DFT results

Pb2HfTiO6 (space group I4mm) was studied in r2SCAN+rVV10, where its magnetization M equals 0.00 μB/atom.

Within r2SCAN+U+rVV10, GaSb3O6 (space group Cc) (no spin) is found to have a crystal density of 5.87 g cm⁻³.

dizirconium carbide (Zr2C) (space group R-3m, rhombohedral) (spin-restricted) was studied in r²SCAN, where its volume equals 17.3 A^3/atom.

zirconium titanate (ZrTiO4) (space group C2, monoclinic) was studied in r2SCAN+U, where its volume equals 12.9 A^3/atom.

Within r2SCANh, alpha-sodium monouranate is found to have a formation energy per atom of -2.86 eV/atom. Measurements on it find a formation enthalpy of -1897.3 kJ/mol (α, 298.15 K, solution calorimetry).

Sr2HgIn (space group Fm-3m, cubic) was studied in r2SCAN+rVV10, where its crystal density equals 6.40 g cm⁻³, its formation energy with respect to competing phases equals 10 meV atom⁻¹, its E_coh equals 2.39 eV/atom and its density of states at the Fermi energy equals 0.71 per eV per atom.

Within r2SCAN+U, manganese tetraborate (MnB4O7) (space group Pmn21, orthorhombic) is found to have a crystal density of 3.61 g cm⁻³ and a formation energy with respect to competing phases of 65 meV atom⁻¹.

CoGaGe2 (space group R-3m) was studied in r²SCAN, where its volume equals 16.1 A^3/atom.

Within r²SCAN, RuIrO3 (space group P-1) is found to have a computed energy gap of 0.00 eV.

The (01-18) surface of Mn3Fe (space group R-3m) was studied in r²SCAN, where its WF equals 4.17 eV.

Ac2O2Se (space group I4/mmm) was studied in r2SCAN+rVV10, where its shear modulus equals 30 GPa and its Young modulus equals 80 GPa.

Hf2Ti3N4 (space group P-3m1) was studied in r²SCAN, where its shear modulus equals 142 GPa and its Young modulus equals 356 GPa.

LiY4Co3C4 (space group Fmmm, orthorhombic) (double counting: fixed, bands: r2scan, kelvin: 600) was studied in r2SCAN+DMFT at 600 K with a fixed double counting, paramagnetic, where its paramagnetic DMFT band gap equals 0.0 eV, its largest persistent on-site moment along one axis in the paramagnetic DMFT solution equals 0.82 μ_B and its largest single-axis instantaneous local moment from dynamical mean-field theory equals 1.59 μ_B.

BiCoGaO6 (space group P1, triclinic) was studied in r2SCAN+U+rVV10, where its formation energy per atom equals -1.23 eV/atom.

Within r2SCAN+rVV10, Ni3PdSb3 (space group P-3m1, trigonal) is found to have a formation energy per atom of -0.23 eV/atom.

Within r²SCAN, Zn3ScN3 (space group P63/mmc, hexagonal) is found to have a crystal density of 5.90 g cm⁻³, a formation energy with respect to competing phases of -9 meV atom⁻¹ and an E_coh of 3.91 eV/atom.